First-principles data

[DFT (LDA)] 4H-SnS2, 2D slab, 3-layer (remark: doubtful): electron affinity (EA) = 5.56 eV; vs expt.: SnS2 (P-3m1): electron affinity = 4.16 eV (single crystal, 300 K, slight surface contamination, possible band bending, XPS and IPES)
[DFT (LDA)] GaIn3Te2Se2 (Cm, monoclinic), 2D slab, 2-layer (remark: doubtful): electron affinity (EA) = 4.62 eV
[HSE06@PBE] (11-20)-oriented ZnCdS2 surface (R3m, rhombohedral), 5.9 Å thick film: electron affinity (EA) = 3.65 eV
[DFT-PBEsol] Al2TeSe, sheet: electron affinity (EA) = 3.82 eV
[DFT-PBEsol] (001)-oriented arsenopyrite-type RuSbTe surface, 6.1 Å thick film: electron affinity (EA) = 4.65 eV
[PBEsol+D3(BJ)] Sb2Te2S, 2D slab: electron affinity (EA) = 4.43 eV
[DFT-PBEsol] Al4GeO8 (C2/m), (001) surface, 7.6 Å film: electron affinity (EA) = 4.87 eV
[vdW-DF-C09] ferroelectric LiTaO3 (R3c), (11-20) surface, 7.7 Å film: electron affinity (EA) = 3.99 eV
[WC] rutile (TiO2), (001) surface plane, 8.9 Å thick film: electron affinity (EA) = 3.97 eV; vs expt.: TiO2 (rutile, P42/mnm): electron affinity = 3.9 eV (approximate)
[DFT (LDA)] rutile SnO2 (P42/mnm), (001) surface, 6.4 Å film: electron affinity (EA) = 6.46 eV; vs expt.: SnO2 (P42/mnm): electron affinity = 4.45 eV
[RPBE+D3] (110)-oriented 3C-SiC surface (F-43m, cubic), H-terminated 10.9 Å slab: electron affinity (EA) = 3.17 eV
[DFT-PBE] MoTe2, 2D slab: electron affinity (EA) = 3.81 eV